{"formula": "MnCoAlIn", "sg": "Imma, orthorhombic", "xc": "GGA-PBE", "mean distance from In to its 8 nearest neighbours [Å]": 2.667}